DFT results

Y5Ir2Sb in Fmmm, #69, point defect V_Y^{0} (3-fold site), 32-atom simulation cell; DFT-r2SCAN; mean radial shift ⟨Δr⟩ of the defect's first neighbours (negative if inward) 0.116 angstrom; max. displacement of host atoms 0.464 angstrom
Sc3ZrCo8 in R3m, #160, point defect Hf_Sc (next to 12 Co, 1 Sc and 3 Zr), site fraction 1/9; DFT-PBEsol; substitution energy E_sub -0.07 eV
In6N4PAs in P3m1, #156, point defect O_N (site 3 of 4), site fraction 1/12; DFT-PBEsol (remark: doubtful); total spin moment per cell 0.001 Bohr magnetons; maximum atom-resolved spin moment 0.000 Bohr magnetons
Y6TaNbO14 in C2/m, #12, point defect V_O^{0} (site 2 of 5), 44-atom host supercell, chemical potentials taken from the elemental phases; DFT-PBEsol; defect formation enthalpy ΔH_f 5.33 eV